DFT results

Task: estimate the r²SCAN result for In_C in C in Fd-3m (charge +1, 2 unpaired electrons) (remark: rough, as its spin state depends on the k-points).
Answer: smallest eigenvalue of the on-site force-constant matrix of In 33.8 eV/Å², intermediate principal on-site spring constant k_mid of indium 33.8 eV/Å² and largest eigenvalue of the on-site force-constant matrix of In 48.8 eV/Å²